Crystal & Theory & Formation energy [eV per atom] & lab value \\
\hline
dolomite (CaMgC2O6) & RPA@r2SCAN & -2.34 & formation enthalpy = -558.8 kcal/mol (298 K) \\